Computed values

Crystal & Case & Functional & Remark & Activation barrier (from the adsorbed state) [eV] & Transition-state energy (relative to the separated reactants) [eV] & Reverse barrier [eV] \\
\hline
amorphous SiO$_{2}$ surface bearing 1.4 free OH groups per square nanometer & etch step (*O)2Si(OH)2 + H2O(g) → (*O)Si(OH)3 + *OH (H2O breaking the Si-O back bond; once the site has reacted with 1 H2O), reaction site: Si, initial bonds to O: 1.61, 1.63, 1.63 and 1.64 Å, bond broken: 1.61 Å, cell area: 1.45 nm² & r2SCAN+rVV10 & this method missed its lab check on barriers; one patch of a glass that a learned potential made; one site of one small amorphous model; the surface is metastable, as it has a lower form & 1.58 & 0.85 & 1.29 \\